Cs1 I2 (C2/m), ε_biax = -2% in the (100) plane; DD-r²SCANH; calculated band gap: 3.1 eV
Ta2TiC3 (I4/mmm); vdW-DF2; calculated band gap: 0.0 eV